At the HSE06 with spin–orbit coupling level, free holes in tantalum nickel sulfide (Ta₂NiS₅) in #63 shows a thermopower at 300 K for a doping level of 1e+21 cm⁻³ of 13 μV/K.
At the r2SCAN with spin–orbit coupling level, free holes in C₃H₁₁AlOSi in #15 (remark: The holes are so heavy that they may hop rather than move in bands, which the calculation assumes) shows a thermopower at 300 K for a doping level of 1e+21 cm⁻³ of 134 μV/K.
At the r2SCAN with spin–orbit coupling level, free holes in 6H-CdI₂ in #156 shows a thermopower at 300 K for a doping level of 1e+18 cm⁻³ of 536 μV/K, a thermopower at 300 K for a doping level of 1e+19 cm⁻³ of 345 μV/K, a thermopower at 300 K for a doping level of 1e+20 cm⁻³ of 195 μV/K and a thermopower at 300 K for a doping level of 1e+21 cm⁻³ of 84 μV/K.
At the r2SCAN with spin–orbit coupling level, free holes in BiSb₃Te₃S₃ in #8 (remark: The undoped crystal's own electrons and holes change the coefficient by 10 μV/K or more up to 10¹⁸ per cm³ at 300 K, up to 10¹⁹ at 600 K and up to 10¹⁹ at 900 K, and the second set's often at heavier doping and lower temperature too. Those values hang on the gap, and on giving electrons and holes the same relaxation time. r2SCAN usually makes a gap too narrow. HSE06 gives these bands a gap of 0.27 eV) shows a thermopower at 300 K for a doping level of 1e+21 cm⁻³ of 40 μV/K.